crystal	case	theory	remark	stable charge across the gap of amorphous InGaZn4O7 [e]
near-interfacial Ga_i defect in an a-HfO2/a-InGaZn4O7 stack	1.0 Å into the amorphous InGaZn4O7 from interface 2, bonded to 5 O at charge +3	HSE06	one site in one model; shallow levels aren't counted; includes a wider rearrangement of the stack; the defect moves or rebonds away from this site	3
zinc substituting for aluminum near the interface of amorphous Al2O3 on amorphous InGaZn4O7	0.1 Å into the amorphous Al2O3 from interface 2, at a site bonded to 4 O	r2SCAN	one site in one model; shallow levels aren't counted	-1